compound	space group	method	bulk DOS at the Fermi level [states/(eV atom)]
PtSi	Pnma	PBEsol on rescaled r²SCAN geometries	0.233
PtAl	P2₁3	RPBE on rescaled r²SCAN geometries	0.185
TiN	Fm-3m	PBEsol on rescaled r²SCAN geometries	0.404
W	Im-3m	PBEsol on rescaled r²SCAN geometries	0.442